3C-GaP, V(Ga)-V(P) pair, charge +2, spin 1, about Cs symmetry, nucleus: P with 4 Ga at 2.36 to 2.37 Å, 3.87 Å from the atom with the most spin | HSE | net spin on the atom (in its Voronoi cell) 0.037 electrons | net s spin on the atom (in its PAW sphere) 0.002 electrons | net p spin on the atom (in its PAW sphere) 0.023 electrons
gaseous Hhfac, name: hexafluoroacetylacetone (enol) | ωB97X-D3(BJ) | Hirshfeld charge on each F atom -0.07 e | least positive Hirshfeld charge on one C atom that bears no H 0.09 e | most positive Hirshfeld charge on one C atom that bears no H 0.24 e | Hirshfeld charge on the OH group 0.02 e | Hirshfeld charge on the CH group -0.05 e | Hirshfeld charge on the O atom that bears no H -0.21 e
OH-terminated amorphous SiO2 (4.1 OH nm⁻²), reaction O-[C3H9Si]* + Si2Cl6 → O-Si(SiCl3)Cl2* + [C3H9Si]Cl at a full inhibitor layer of (dimethylamino)trimethylsilane (bound by SiMe3(NMe2) + H* → SiC3H9* + C2H7N; 2.8 per nm²), simulation cell cross-section 1.45 nm² | r²SCAN+rVV10 (remark: an unconfirmed saddle; one patch of a glass that a learned potential made; the slab has a lower form) | reacting Si-Cl distance at the transition state (shorter of two) 2.26 Å | reacting Si-Cl distance at the transition state (longer of two) 2.71 Å | reacting Si-O distance at the transition state (shorter of two) 1.71 Å | reacting Si-O distance at the transition state (longer of two) 2.38 Å
otherwise H-passivated (110) surface of Ge, cell's unreacted Ge-H bonds (8, held in place) around the step Si2H6(g) → Si2H5* + H* (at two bonded surface atoms (bare Ge and bare Ge)), supercell cross-section 1.4 nm² | PBEsol Born charges (remark: not checked against measurements; rough, from few k-points) | summed infrared intensity of their stretches (before the step, field normal to the surface) 118 km/mol